DFT results

PBE0-D3(BJ) predicts that the gas-phase reaction IrF6 → IrF5 + F has an initial-state Ir-F bond length for the ligand that is lost of 1.831 Å, a summed Wiberg-Mayer bond order to the departing ligand of 0.69, a relaxed force constant (1/compliance constant) of the scissile bond of 518 N/m, a QTAIM charge of the leaving ligand in the reactant of -0.48 e and an electronic dissociation energy to frozen fragments of 361 kJ mol⁻¹. PBE0-D3(BJ) predicts that the gas-phase reaction IrF5 → IrF4 + F has an initial-state Ir-F bond length for the ligand that is lost of 1.877 Å, a summed Wiberg-Mayer bond order to the departing ligand of 0.61, a relaxed force constant (1/compliance constant) of the scissile bond of 464 N/m, a QTAIM charge of the leaving ligand in the reactant of -0.55 e and an electronic dissociation energy to frozen fragments of 383 kJ mol⁻¹.